Simulation summary

MoO$_2$I$_2$* → MoOI$_2$* + O* on Mo(110) precovered with 3.6 C$_2$H$_5$/nm², supercell area of 1.12 nm² by harmonic transition-state theory on rev-vdW-DF2 (remark: this method missed its lab check on clean surfaces' barriers; the layer rearranges into a higher form than its reference, and a lower one may exist; may be too fast, as any rise to the separated fragments isn't counted) -> lg(k$_{fwd}$/s⁻¹) at 200 °C 6.0, lg(k$_{fwd}$/s⁻¹) at 300 °C 7.2, lg(k$_{fwd}$/s⁻¹) at 400 °C 8.0, common logarithm of the reaction probability per surface collision from the gas phase at 300 °C, layer blocking not included 0.0
reaction Ru(C6H6)(chd)* → Ru(cyclo[CCHCHCHCHCH])(chd)* + H* on Al-terminated RuAl(100) precovered with 4.3 C2H5 per nm², 1.61 nm² cell, chd: 1,3-cyclohexadiene by harmonic transition-state theory on RPBE//rev-vdW-DF2 (remark: the barrier may be too high, as the path starts above the reactants' lowest state; the barrier may be too low, as DFT didn't follow the whole path; may be too fast, as any rise to the separated fragments isn't counted; the reactant is unbound in this method, so this means little) -> lg(k$_{fwd}$/s⁻¹) at 200 °C -17.0, lg(k$_{fwd}$/s⁻¹) at 300 °C -12.0, lg(k$_{fwd}$/s⁻¹) at 400 °C -8.5